compound; space group; system; theory; remark; result
CHF3 on unpassivated, bare Mo(110); -; coverage 0.89 per nm², intact; r²SCAN+rVV10; -; "shortest F_ads–Mo_surf bond distance 2.67 Å; largest change in d(C–F) from the free to the adsorbed molecule 0.027 Å; largest change in d(C–H) from the free to the adsorbed molecule 0.001 Å"
α-quartz SiO2(0001) with 9.7 OH per nm², all in geminal Si(OH)2 pairs; -; etch step (*O)2Si(OH)2 + H2O(g) → (*O)Si(OH)3 + *OH (H2O breaking the Si-O back bond), 1.44 nm² cell; transition-state theory on ωB97M-V//r²SCAN+rVV10 with a CCSD(T) cluster correction; r2SCAN+rVV10 missed its lab check on barriers; "log10 of the rate per vacant site in s⁻¹ for barrier crossing from the gas phase, 1 Torr and 25 °C -24.5; log10 of the rate per vacant site in s⁻¹ for barrier crossing from the gas phase, 1 Torr and 250 °C -13.2; log10 of the rate per vacant site in s⁻¹ for barrier crossing from the gas phase, 1 Torr and 600 °C -7.0; base-10 logarithm of the forward rate constant in s⁻¹ at 25 °C, with the adsorbed state as the initial state -20.6; base-10 logarithm of the forward rate constant in s⁻¹ at 250 °C, with the adsorbed state as the initial state -6.5; base-10 logarithm of the forward rate constant in s⁻¹ at 600 °C, with the adsorbed state as the initial state 0.9"
α-alumina; -; Y incorporated on the Al sublattice (YAl), neutral; PBEsol (partly with r²SCAN force constants) + T-matrix; not checked against measurements; resonance frequency for phonon scattering 3.6 THz
aminated monoclinic HfO2(001), with 3.8 bridging NH2 and 3.8 bridging OH per nm²; -; "band of the wag of NH2 bonded to two Hf (mixed with the twist of NH2 bonded to two Hf; 4 modes per cell), 1.1 nm² cell"; PBEsol; such values missed their lab check in r2SCAN+rVV10; intensity-weighted average harmonic wavenumber 682 cm^-1
reaction Ru(Me-amd)(CO)2* → Ru(Me-amd)(CO)* + CO* on Ru(0001); -; Me-amd: N,N'-dimethylacetamidinate; harmonic transition-state theory on rev-vdW-DF2; this method missed its lab check on barriers; "log10 of the forward rate coefficient in s⁻¹ at 200 °C 7.8; log10 of the forward rate coefficient in s⁻¹ at 300 °C 8.8; log10 of the forward rate coefficient in s⁻¹ at 400 °C 9.5; log10 of the reverse reaction rate per site in s⁻¹ at unit coverages and 300 °C 7.1"
decomposition of surface-bound CH3CH2CH2CH2 to surface-bound CH3CH2CHCH2 and hydrogen adatom on Rh(211); -; -; harmonic transition-state theory on rev-vdW-DF2; this method missed its lab check on barriers; "log10 of the forward rate coefficient in s⁻¹ at 200 °C 12.9; log10 of the forward rate coefficient in s⁻¹ at 300 °C 12.8; log10 of the forward rate coefficient in s⁻¹ at 400 °C 12.8; log10 of the reverse reaction rate per site in s⁻¹ at unit coverages and 300 °C 7.6"
gas-phase dissociation WCpH2 → WH2 + Cp; -; -; B2GP-PLYP-D3(BJ)//ωB97X-D3(BJ); "not checked against measurements; a ground state's spin is unsure"; bond strength (BDE, 0 K) 4.48 eV
one W atom on free-standing monolayer 1H-MoS2 with three empty S columns about one ring; -; -; r²SCAN+rVV10; "this method missed its lab check; may not be converged"; "energy at the top of the pass-through barrier, relative to the atom far from the sheet -4.82 eV; energy of the penetration transition state referenced to bulk W 3.54 eV; energy relative to an adatom on the pristine sheet at the transition state for passing through -2.89 eV"
amorphous InGaZnO_x (In/Ga/Zn molar ratio 2/1/1); -; "In atom (neighbours O at 2.13, 2.16, 2.17, 2.17 and 2.26 Å; nearest metal Zn at 2.91 Å; 2.03 Å from the defect) at an O vacancy (charge +1; the missing O was bonded to 1 In and 2 Ga; nearest metals Ga at 1.8 Å, In at 2.0 Å, Ga at 2.2 Å, Zn at 3.4 Å and In at 3.6 Å)"; LAK on r²SCAN geometries; "not checked against measurements; a learned potential made the glass; the isotropic part lacks core polarization; this form is never the stable one in HSE06"; "isotropic hyperfine interaction with the indium-115 nucleus 688 MHz; ¹¹⁵In hyperfine coupling tensor principal component (smallest in magnitude) 648 MHz; A_mid(¹¹⁵In) (hyperfine principal value of intermediate magnitude) 654 MHz; ¹¹⁵In hyperfine interaction along the principal axis of strongest coupling 763 MHz"
InGaZnO4 in a low-density amorphous state at 5.53 g/cm³; -; "Zn atom (neighbours O at 1.88, 1.92 and 1.93 Å; nearest metal In at 3.09 Å; 2.01 Å from the defect) at an O vacancy (charge +1; the missing O was bonded to 1 In, 1 Ga and 2 Zn; nearest metals Ga at 1.8 Å, Zn at 2.0 Å, In at 2.3 Å, Zn at 2.6 Å and Ga at 3.5 Å)"; HSE06 on r²SCAN geometries; "a learned potential made the glass; this form is never the stable one in HSE06"; "s-orbital spin population in the atom's PAW sphere 0.032 electrons; atomic p spin population (PAW sphere) 0.034 electrons; d-orbital spin population in the atom's PAW sphere 0.007 electrons"
oxygen vacancy near the a-Al2O3/a-SiO2 interface; -; 5.2 Å into the amorphous Al2O3 from interface 1, total charge +1, reaction: H in the O vacancy → the vacancy + H on a nearby anion; HSE06 + transition-state theory with a kT/h prefactor; "one path at one site in one model; the products have a lower arrangement; not checked against measurements"; "log10(k_rev/s⁻¹) with zero-point energy correction at 125 °C 8.6; log10(k_rev/s⁻¹) with zero-point energy correction at 400 °C 10.6"
argutite (germanium dioxide); -; Si–vacancy complex (SiGe–VGe), in the lowest form on its migration path; PBEsol; "a rival form or path lies close; not checked against measurements"; "lowest principal value of the defect elastic dipole, q = -4, Fermi energy at the valence-band maximum (expansion positive) 2.4 eV; middle of the three eigenvalues of the elastic dipole P, charge state q = -4, Fermi level pinned at the VBM, P > 0 for expansion 7.0 eV; largest principal value of the elastic dipole tensor in charge state -4 with the Fermi level at the VBM (positive for lattice expansion) 11.8 eV"
Ge vacancy near the interface of pseudomorphic Si0.75Ge0.25 on Si(001); -; 3.4 Å into the Si0.75Ge0.25 from interface 1, at a site bonded to 2 Ge + 2 Si; HSE06; one site in one model; "net spin moment of the cell at charge 0 0.00 μ_B; smallest Ge-Ge interatomic distance across the vacant site (charge state 0) 3.07 Å"
hexagonal La3 Sb5 Zr1; P6_3/mcm, No. 193; r2SCAN structure; r²SCAN+SOC + Boltzmann transport with a constant mean free path; "not checked against measurements; without dispersion, so weakly bound layers or chains may lie too far apart"; "orbital MR (B ⊥ I, Bλ = 100 T nm, three-axis average) 1.6 %; orbital MR (B ⊥ I, Bλ = 1000 T nm, three-axis average) 33 %; longitudinal orbital MR ratio [ρ(B) − ρ(0)]/ρ(0) at Bℓ = 100 T nm, three-axis mean 0.85 %; longitudinal orbital MR ratio [ρ(B) − ρ(0)]/ρ(0) at Bℓ = 1000 T nm, three-axis mean 13 %"
zinc-blende boron nitride; -; C incorporated on the B sublattice (CB), charge -1, C relaxed off the site, no free-carrier scattering, 1e20 defects/cm³; PBEsol (partly with r²SCAN force constants) + T-matrix and Boltzmann transport; "the same calculation in r2SCAN missed its lab check on dopants that give free carriers; the defect's scattering is probably a little low"; "κph at 300 K for a 20 nm phonon-boundary scattering length 58.6 W m-1 K-1; κph at 300 K for a 100 nm phonon-boundary scattering length 146 W m-1 K-1; κph at 300 K for a 1000 nm phonon-boundary scattering length 279 W m-1 K-1"
reaction Al(CH2CHCH2)(N(CH3)2)* → Al(N(CH3)2)* + CH2CHCH2* on Al/Co-terminated CoAl(110); -; -; r²SCAN+rVV10//rev-vdW-DF2; "this method puts whole depositions too far uphill; the slab's lower magnetic state isn't used"; energy change of the surface reaction, each species adsorbed on its own -0.32 eV
amorphous Si30B8O72 (borosilicate glass, 4 B : 15 Si); -; reaction B-O + NH3 → B-NH2 + H-O of one molecule with one B-O bond, at one 1.36 Å bond picked as typical, with the attacked B bonded to 3 O, and the leaving O to 1 B and 1 Si at an angle of 143° to the bond; r²SCAN+rVV10; the glass is a bond-switching model; "ZPE correction to the energy of the unreacted molecule next to the bond (relative to the free gas and bare glass) 0.15 eV; ZPE of the transition state minus that of the free gas and the empty glass -0.01 eV; ΔZPE of reaction (vs. free molecule + bare glass) 0.11 eV"
amorphous In2O3; -; "O atom (neighbours In at 2.13 Å (which has 6 O), In at 2.15 Å (5 O), In at 2.18 Å (6 O), In at 2.43 Å (5 O); 3.04 Å from the defect) at an O vacancy (charge +2; the missing O was bonded to 3 In; nearest metals In at 2.1 Å, In at 2.5 Å, In at 3.3 Å, In at 3.4 Å and In at 3.5 Å)"; HSE06 on r²SCAN geometries; "such values missed their lab check; a learned potential made the glass; includes a lasting rearrangement of the glass; the sign means little, as η is near 1"; "¹⁷O QCC (C_Q) -1.88 MHz; EFG asymmetry parameter η 0.92"
ZrO2 in the tetragonal P42/nmc structure with La replacing 3.12% of the cations and F replacing 1.56% of the anions; -; stress-free, one quasi-random Zr31LaO63F cell; r²SCAN+rVV10; -; "mean Bader charge on La atoms 2.15 e; mean Bader charge on Zr atoms 2.70 e; mean Bader charge on O atoms -1.35 e; mean Bader charge on F atoms -0.81 e"
InF3(01-12); -; ligand transfer F* + GeCl4 → Cl* + GeFCl3, which hands Cl to a top In atom (originally bonded to 6 F), 1.17 nm² cell; RPBE//r²SCAN+rVV10; not checked against measurements; "initial-state adsorption energy E_ads (negative values indicate binding) 0.87 eV; E_rxn, isolated reactants to isolated products -0.12 eV; energy of the adsorbed products relative to the separated reactants, before desorption 0.41 eV; product desorption energy -0.53 eV"
the reaction tmeda* → CH3N(CH2)CH2CH2N(CH3)CH3* + H* on Co/Si-terminated CoSi(100); -; tmeda: tetramethylethylenediamine; harmonic transition-state theory on optB88-vdW//rev-vdW-DF2; the same calculation in rev-vdW-DF2 missed its lab check on barriers; "log10 of the forward rate coefficient in s⁻¹ at 200 °C 4.7; log10 of the forward rate coefficient in s⁻¹ at 300 °C 6.2; log10 of the forward rate coefficient in s⁻¹ at 400 °C 7.2; log10 of the reverse reaction rate per site in s⁻¹ at unit coverages and 300 °C 8.2; common logarithm of the reaction probability per molecule striking the surface from the gas at 300 °C 0.0"
diamond-cubic germanium; Fd-3m, No. 227; substitutional Zn (ZnGe); r2SCAN; -; "Bader charge of the Zn atom in charge state -1 0.22 e; Bader charge of the Zn atom in charge state -2 0.21 e"
amorphous InGaZnO_x (In/Ga/Zn molar ratio 1/1/2); -; "O atom (bonded to 1 In, 1 Ga and 1 Zn; 2.84 Å from the defect) at interstitial H (charge -1; as a hydroxyl; nearest metals Zn at 2.3 Å, Zn at 2.3 Å, Ga at 2.5 Å, Ga at 2.8 Å and In at 3.0 Å)"; r2SCAN; "such values missed their lab check; a learned potential made the glass; metals trap two of the electrons, and in HSE06 such forms are almost never as stable as charge +1"; "¹⁷O QCC (C_Q) 4.70 MHz; EFG asymmetry parameter η 0.57"
clean Si(001)-(2×1) under −1.5% biaxial strain; -; "reaction Ge2H6(g) → GeH3* + GeH3* (dissociative adsorption; the two halves go to facing atoms of two dimer rows) at whichever two nearby dimer atoms give the lowest path (bare Si and bare Si), 2.29 nm² cell"; RPBE//r²SCAN+rVV10; not checked against measurements; "binding energy before reaction (negative if bound) 0.02 eV; best-site reaction energy, separated reactants to product (best of the sites found) -1.69 eV"